We ran MACE-MPA-0 (machine-learned potential) on the YCo2BGe (100) surface [I4mm, no. 107] (5.6 Å film) and found that its E_surf is 1.8 J/m2.

We ran DFT-r2SCAN on a neutral Co antisite on the Rh site in Mn4RhCo3 [I4/mmm, no. 139] (32-atom cell) and found that its average outward relaxation of the first-neighbor shell around the defect is -0.054 Å and its greatest distance moved by any host atom is 0.055 Å.